transition-state theory on ωB97M(2)//PBE0-D3(BJ) gives the gas-phase reaction Ga(tBu)3 → GaH(tBu)2 + Me2C=CH2 (remark: not checked against measurements) a log10 of the high-pressure-limit unimolecular rate constant k∞ in s⁻¹ at 200 °C of -3.0, a log10 of the high-pressure-limit unimolecular rate constant k∞ in s⁻¹ at 300 °C of -0.1 and a log10 of the high-pressure-limit unimolecular rate constant k∞ in s⁻¹ at 400 °C of 2.0.
scalar-relativistic PBE0 gives the Al–Cs pair (neutral atoms, isolated) (lowest electronic state found, relative to the separate atoms) (remark: not checked against measurements) a V(r = 2 Å) of 4.618 eV, a V(r = 2.2 Å) of 2.153 eV, a V(r = 2.4 Å) of 0.802 eV, a V(r = 2.6 Å) of 0.054 eV and a V(r = 2.8 Å) of -0.339 eV.
DFT (r2SCAN) gives oxygen vacancy containing a single hydrogen atom, amorphous InGaZnO4, 270 K/ps cooling (charge -1, with H bonded to Ga at 1.60 Å, In at 1.98 Å, and 2.51 Å from the nearest O) (remark: a learned potential made the glass; this method's wavenumbers just missed their lab check) an ω_max of H (harmonic) of 1800 cm-1 and a Bader atomic charge of H of -0.47 e.
rev-vdW-DF2 with HSE06 band edges predicts that La on Zn's site in ZnTe (F-43m) (with the pure elements as reservoirs) (remark: not checked against measurements) has a formation energy with the Fermi level at midgap of -0.69 eV and a stable charge state q at midgap E_F of 1 e.
rev-vdW-DF2//r²SCAN+rVV10 predicts that the reaction AlMe2(OiPr) → AlMe(OiPr)* + Me* (AlMe2(OiPr) = isopropoxodimethylaluminium) on clean (110) surface of molybdenum (1.12 nm² cell) (remark: r2SCAN+rVV10 missed its lab check on barriers; a higher saddle may lie on the way) has a TS energy relative to separated reactants of -2.61 eV and a highest energy barrier from a minimum lying on the path itself of 0.07 eV.
r²SCAN+rVV10//rev-vdW-DF2 predicts that the reaction TiF* + H* → Ti* + HF* on Si-terminated C54-TiSi2(111) (remark: this method puts whole depositions too far uphill) has a ΔE of reaction with adsorbates at infinite separation of 2.22 eV.
r²SCAN ΔSCF on r²SCAN+rVV10 geometries predicts that a C atom (in C10H12HfLaO3; bonded to H, 2 C and La; one of 10 alike) of the adsorbed product of the step Hf-O-H* + LaCp3 → Hf-O-La(C5H5)2* + CpH (earlier: HfCl4 binds at O-H and loses Cl as HCl, then H2O replaces the grafted group's Cl with OH, releasing HCl (three times)) on α-cristobalite SiO2(101) with 4.9 single silanols per nm² (coverage 0.61 per nm²) (remark: not checked against measurements; the product may have lower forms; less sure, as electrons probably drifted into a level that the hole pulls down) has a core-level C 1s binding-energy shift (relative to C bonded to H, 2 C and La in gaseous LaCp3) of 0.10 eV and a final-state (screening) part of the C 1s shift (relative to C bonded to H, 2 C and La in gaseous LaCp3) of -0.54 eV.
hybrid DFT (HSE06) gives a Re atom occupying a Ta lattice site (Re(Ta)) in B-tantalum(V) oxide a PL FWHM (300 K, hole capture, initial charge +1) of 0.72 eV.
DFT (r2SCAN) gives a Zn atom (bonded to 4 O; 3.00 Å from the defect) at interstitial H (charge -1; as H on metal; nearest metals Zn at 1.6 Å, Zn at 1.9 Å, In at 2.7 Å, Zn at 2.9 Å and Zn at 2.9 Å) in amorphous ternary oxide containing indium and zinc in a mole ratio of 1 to 3 (remark: not checked against measurements; a learned potential made the glass; usually not the lowest form at this charge; includes a lasting rearrangement of the glass; without the cell's charged background, about 0.2 eV higher per unit of positive charge; with the core hole its sign may differ) an initial-state Zn 1s core-level binding energy shift relative to the Zn average in the defect-free film of -0.39 eV and an initial-state chemical shift of the Zn 1s XPS binding energy from the same atom's defect-free value of -0.18 eV.
optB86b-vdW predicts that a 5-layer stack of MoS2 in AbA BcB AbA BcB CaC stacking (sites lettered from the bottom, anions in capitals) (remark: not checked against measurements) has an interplanar spacing across the van der Waals gap between layers 1 and 2 from the bottom of 3.034 Å, an interplanar spacing across the van der Waals gap between layers 2 and 3 from the bottom of 3.034 Å, an interplanar spacing across the van der Waals gap between layers 3 and 4 from the bottom of 3.033 Å and an interplanar spacing across the van der Waals gap between layers 4 and 5 from the bottom of 3.034 Å.
HSE06 on r²SCAN geometries predicts that Ge-doped GaAs (F-43m, 6.9×10²⁰ cm⁻³, 3.12% of As sites substituted) (periodic array of neutral dopants, at the undoped r2SCAN lattice, no spin-orbit coupling) (remark: not checked against measurements) has a number of mobile holes per impurity atom of 1 and a calculated bandgap of the undoped material of 1.304 eV.
PBE0-D3(BJ)//ωB97X-D3(BJ) predicts that electron ionization of gaseous BCl2(OH2) with neutral loss of BCl2 to leave H2O⁺ and 2 free electrons (remark: not checked against measurements) has a thermochemical threshold at 0 K of 12.78 eV.
hybrid DFT (HSE06) predicts that substitutional N at the O site in a-InGaZnO with In:Ga:Zn = 1:4:1 (at an O site originally bonded to Zn at 1.96 Å, Zn at 1.98 Å, Ga at 2.02 Å, In at 2.17 Å) (remark: a learned potential made the glass; not checked against measurements, and a related check on crystals missed; a single hole may be bound too weakly; one site in one model; includes a lasting rearrangement of the glass) has an effective electron–electron correlation energy U of -0.76 eV.
DFT-PBEsol predicts that a Cl interstitial (Cl(i)) in orthorhombic hafnium disilicide (Cmcm, No. 63) (remark: not checked against measurements; a host atom left its site as it relaxed) has a defect formation energy relative to the lowest-energy Cl site at the Hf-rich limit where a native defect becomes spontaneous of 3.72 eV, a defect formation energy relative to the lowest-energy Cl site at the Si-rich limit where a native defect becomes spontaneous of 2.49 eV and a relative formation energy of Cl (most stable site = 0) at chemical potentials midway between the two limits of 3.11 eV.
DFT (LDA) predicts that HfO2:Gd,Si (P21/c monoclinic), Gd on 6.25% and Si on 3.12% of cation sites, compensating vacancies on 1.56% of O sites (stress-free, one quasi-random Hf29Gd2SiO63 cell) (remark: not checked against measurements) has a pseudocubic lattice parameter, shortest axis of 5.072 Å, a second-longest pseudocubic lattice parameter of 5.146 Å and a largest of the three pseudocubic cell lengths of 5.250 Å.
DFT (r2SCAN) predicts that NaCl-type GaN with Y substituting 8.33% of the cations (stress-free, one quasi-random Ga44Y4N48 cell) (remark: not checked against measurements) has a unit-cell edge length a of 4.292 Å.
DD-RSH-CAM predicts that Na on Al's site in GaAl7N8 (Cm) (an ordered alloy, on the 2a site with 4 N neighbours at a mean 1.90 Å) (remark: a lower state may be missing) has a ZPL energy for electron capture by the -1 charge state of 3.49 eV, a Franck–Condon relaxation energy on electron trapping by the -1 charge state of 0.74 eV, a ⟨ħω⟩ (e⁻ capture, initial q = -1) of 75 meV, a lower bound on the HR factor for electron capture at charge -1 of 9.8, a classical CC-diagram barrier to nonradiative electron trapping by a defect of charge -1 of 2.57 eV and a photoluminescence peak energy for radiative recombination of a conduction-band electron with the defect in charge state -1 of 2.75 eV.
DFT (r2SCAN) predicts that an O atom (bonded to 1 Ga and 2 Zn; 2.82 Å from the defect) at an O vacancy holding two H (charge 0; as two H on metals; the missing O was bonded to 2 In and 2 Zn; nearest metals Zn at 2.1 Å, Zn at 2.2 Å, In at 2.2 Å, In at 2.5 Å and Zn at 3.5 Å) in amorphous In-Ga-Zn-O (In:Ga:Zn = 1:1:2) (remark: such values missed their lab check; a learned potential made the glass) has a ¹⁷O quadrupole coupling constant (C_Q) of 4.44 MHz and a η_Q of 0.58.
DFT (LDA) gives polar orthorhombic (Pca21) Hf0.5Zr0.5O2 with Cr on 6.25% of the cation sites and compensating vacancies on 1.56% of the O sites (stress-free, one quasi-random Hf15Zr15Cr2O63 cell) (remark: not checked against measurements) an arithmetic mean of the Voigt and Reuss bulk moduli of 221 GPa and a shear modulus G (VRH) of 105 GPa.
transition-state theory on optB88-vdW//r²SCAN+rVV10 gives the reaction Ru(EtCp)(NC4H4) → C11H12NRu* + H* (by C-H scission; Ru(EtCp)(NC4H4) = (ethylcyclopentadienyl)(pyrrolyl)ruthenium) at a full inhibitor layer of butanethiol (bound by BuSH → C4H9S* + ½ H2; 5.7 per nm²), less one molecule per cell, on bare Ru(0001) (1.57 nm² cell, gas at 10 Pa) (remark: not checked against measurements; an unconfirmed saddle; assumes that the H is carried off; with estimated vibrations) a log10 of the net rate per site in s⁻¹ at 150 °C, ignoring competing reactions of -7.0, a log10 of the net rate per site in s⁻¹ at 250 °C, ignoring competing reactions of -6.0 and a log10 of the net rate per site in s⁻¹ at 350 °C, ignoring competing reactions of -5.2.
rev-vdW-DF2 predicts that Ti interstitial inside the layer of free-standing monolayer 2H-WS2 (remark: the same atoms are lower as another defect; such values missed their lab check) has a charge-state transition level (0/1+) referenced to the VBM of 0.12 eV, a charge-state transition level (0/1+) under the CBM of 1.74 eV, an ε(+1/0) − E_vac of -5.81 eV, a charge-state transition level (1−/0) referenced to the VBM of 1.34 eV, a charge-state transition level (1−/0) under the CBM of 0.52 eV and an ε(0/-1) − E_vac of -4.59 eV.
r²SCAN-D4//ωB97X-D3(BJ) gives gaseous MoOCl(OH) (name: chloro(hydroxo)oxomolybdenum) (remark: the singlet is spin-contaminated, so the true gap may differ much) a ΔE_elec(singlet − triplet) of 0.16 eV.
ωB97M-V//ωB97X-D3(BJ) gives gaseous NbF5(OH2) (name: aquapentafluoroniobium) a contribution of fluorine 2p atomic orbitals to the molecular orbital that loses an electron on vertical ionization of 77 %, a contribution of oxygen 2p atomic orbitals to the molecular orbital that loses an electron on vertical ionization of 22 % and a r_rms of the orbital vacated on vertical ionisation of 1.9 Å.
PBEsol on r²SCAN+rVV10 geometries gives (001)-oriented polar orthorhombic Hf0.5Zr0.5O2 (space group Pca2_1) between short-circuited (110)-oriented tantalum electrodes (8 cation planes thick, ordered alloy, bcc Ta strained to fit the film, abrupt single-domain model, polarization counted from cubic fluorite) (remark: the same calculation in HSE06 missed its lab check) an n-type SBH (polarization away from the interface) of 1.03 eV, an n-type SBH (polarization into the interface) of 1.33 eV, a hole Schottky barrier height with polarization pointing away from the interface of 3.03 eV and a p-type SBH (polarization into the interface) of 2.72 eV.